Computed values

[r²SCAN] rhombohedral PbMgO3 (R3c, no. 161): shear modulus of elasticity = 73 GPa, Young's modulus E = 186 GPa
[PBE] triclinic LiFeF3 (P-1, no. 2): magnetic moment = 0.00 μB/atom
[r2SCAN+rVV10] hexagonal HeAlF3 (P-62m, no. 189): volume = 10.2 A^3/atom
[PBE] cubic CsB3Br3 (Fm-3m, no. 225): computed band gap = 2.32 eV
[r2SCAN+rVV10] orthorhombic Pb3(PF6)F5 (Amm2, no. 38): heat of formation = -2.73 eV per atom
[r²SCAN] orthorhombic Cs2FeAs2 (Ibam, no. 72): density ρ = 4.41 g cm⁻³, E_compound − E_competing phases = 46 meV per atom, cohesion energy = 2.78 eV per atom, electronic density of states at the Fermi level N(E_F) = 0.43 per eV per atom
[r2SCANh] tetragonal Ruddlesden-Popper Sr3Hf2O7 (I4/mmm): heat of formation = -3.52 eV per atom
[PBE] Np2Ru2Sn (P4/mbm): density ρ = 13.10 g cm⁻³, E_compound − E_competing phases = 22 meV per atom, cohesion energy = 5.53 eV per atom, electronic density of states at the Fermi level N(E_F) = 2.44 per eV per atom
[HSE06] Li4SnS4 (I-42m): computed band gap = 3.89 eV [experimental value: Li4SnS4 (orthorhombic, Pnma): band gap = 3.54 eV]
[r2SCAN+rVV10] KNbOCl4 (C2): density ρ = 2.91 g cm⁻³, E_compound − E_competing phases = -21 meV per atom, cohesion energy = 4.36 eV per atom
[r²SCAN] tetragonal MnPt5P (P4/mmm, no. 123): density ρ = 16.63 g cm⁻³, E_compound − E_competing phases = -41 meV per atom, cohesion energy = 5.55 eV per atom, electronic density of states at the Fermi level N(E_F) = 0.40 per eV per atom
[HSE06] tetragonal Ba2SbH (P4/nmm, no. 129): computed direct band gap = 1.19 eV